Calculated properties

Formula, Case, Method, Remark, Open-circuit longitudinal sound velocity along the c axis [km s⁻¹]
wurtzite ZnO with 8.33% Cd on the cation sublattice, "(0001) film at +1% biaxial strain, one quasi-random Zn44Cd4O48 cell", r2SCAN+rVV10, not checked against measurements, 6.06
"beryllium- and germanium-codoped wurtzite GaN, with 12.5% and 12.5% of cation sites occupied, respectively", "stress-free, one quasi-random Ga36Be6Ge6N48 cell", GGA-PBEsol, not checked against measurements, 8.05
wurtzite BeO with Zn on 25% of the cation sites, "stress-free, one quasi-random Be36Zn12O48 cell", HSE06 hybrid DFT, not checked against measurements, 9.59
w-Zn0.67Mg0.33O with 8.33% S on the anion sublattice, "stress-free, one quasi-random Zn32Mg16O44S4 cell", GGA-PBEsol, not checked against measurements, 6.64